{"compound": "Ge2Si3", "space_group": "R3m", "system": "+3% biaxial strain in the (0001) plane, other dimensions held", "method": "DFT-LDA", "remark": "doubtful: the gap is so narrow that the bands may be inverted", "effective mass of electrons [m_e]": 0.13}
{"compound": "Ti4PdPt3Sn4", "space_group": "P-43m", "method": "r2SCAN meta-GGA", "effective mass of electrons [m_e]": 1.26}
{"compound": "MgCdZn2O4", "space_group": "Pm", "system": "+1% uniaxial strain along [001]", "method": "DFT-LDA", "effective mass of electrons [m_e]": 0.17}
{"compound": "α-B₆O", "system": "+1.6% uniaxial strain along [1-100], other dimensions held", "method": "r²SCAN+rVV10", "effective mass of electrons [m_e]": 0.33}
{"compound": "δ-GaSe", "system": "+0.5% uniaxial strain along [11-20]", "method": "r2SCAN meta-GGA", "effective mass of electrons [m_e]": 0.14, "measured": "unstrained GaSe (phase not stated): electron mass = 1.6 m_e (along c, indirect-gap conduction band minimum)"}
{"compound": "ordered Ga₀.₈Al₀.₂P", "space_group": "Cm", "method": "DFT (PBE)", "remark": "doubtful", "effective mass of electrons [m_e]": 0.35}
{"compound": "TiGeO4", "space_group": "Pmmm", "system": "-1% uniaxial strain along [100]", "method": "PW91", "effective mass of electrons [m_e]": 0.49}
{"compound": "CdCaC₂O₆", "space_group": "R3̄", "method": "WC", "effective mass of electrons [m_e]": 0.83}
{"compound": "ordered Mo₀.₅W₀.₅S₂", "space_group": "P6̄m2", "system": "-0.8% biaxial strain in the (0001) plane", "method": "rev-vdW-DF2", "effective mass of electrons [m_e]": 0.55}
{"compound": "HfGeSi₂O₈", "space_group": "P2", "system": "on the lattice of HfSnSi2O8", "method": "LAK", "effective mass of electrons [m_e]": 0.48}
{"compound": "Hf₂CaPbO₆", "space_group": "P4/mmm", "method": "DFT (PBE)", "effective mass of electrons [m_e]": 0.62}
{"compound": "KSbS2", "space_group": "R-3m", "method": "DFT (PBE)", "effective mass of electrons [m_e]": 0.25}
{"compound": "ordered Mg₀.₅Zn₀.₅Se", "space_group": "R3m", "method": "DFT (PBE)", "effective mass of electrons [m_e]": 0.13}
{"compound": "Ba2LaSbO6", "space_group": "R-3", "system": "-1% biaxial strain in the (0001) plane", "method": "DFT (PBE)", "effective mass of electrons [m_e]": 0.65}
{"compound": "ordered Rb₀.₅Na₀.₅H", "space_group": "P4/mmm", "method": "r2SCAN meta-GGA", "effective mass of electrons [m_e]": 0.50}
{"compound": "Ba2ZrTiO6", "space_group": "P4/mmm", "system": "+1% uniaxial strain along [001]", "method": "DFT (PBEsol)", "remark": "doubtful", "effective mass of electrons [m_e]": 0.66}
{"compound": "AlCdY₃S₇", "space_group": "P6₃", "system": "+1.5% biaxial strain in the (0001) plane, other dimensions held", "method": "DFT (PBEsol)", "effective mass of electrons [m_e]": 0.56}
{"compound": "Zr₂ZnMgO₆", "space_group": "Cm", "method": "r2SCAN meta-GGA", "remark": "doubtful", "effective mass of electrons [m_e]": 1.69}
{"compound": "AgPO₃", "space_group": "R3m", "method": "r2SCAN meta-GGA", "effective mass of electrons [m_e]": 0.45}
{"compound": "3C-GeC", "system": "-1.5% biaxial strain in the (110) plane", "method": "GLLB-SC", "effective mass of electrons [m_e]": 0.33}
{"compound": "ordered Cd₀.₈Hg₀.₂S", "space_group": "R3m", "method": "DFT (PBEsol)", "effective mass of electrons [m_e]": 0.07}
{"compound": "MgO", "space_group": "Fm-3m", "method": "r2SCAN meta-GGA", "effective mass of electrons [m_e]": 0.35}
{"compound": "TiHfSi₂O₈", "space_group": "I4̄m2", "system": "-1.2% biaxial strain in the (001) plane", "method": "DFT (PBE)", "remark": "doubtful", "effective mass of electrons [m_e]": 3.28}
{"compound": "Y₂SrSi₂", "space_group": "P4mm", "method": "TASK", "remark": "doubtful", "effective mass of electrons [m_e]": 1.37}